Compound; Space group; Case; Method; Result
Nb6Mo5Mn; Immm; neutral hydrogen in an interstitial position, 24 atoms/cell; r2SCAN; electronic density of states near the Fermi level (within about 0.4 eV) 0.608 states/eV per atom
MgCd2Hg2Te5; Imm2; (010) surface plane, 6.9-Å-thick slab; HSE06; computed minimum direct energy gap 1.805 eV